Simulation summary

* Ni (Fm-3m), in tension along [111], other stresses relaxed: DFT-PBEsol (remark: past the first instability in PBEsol) magnetic moment (per 1-atom cell, at 30% tensile strain) 0.66 μB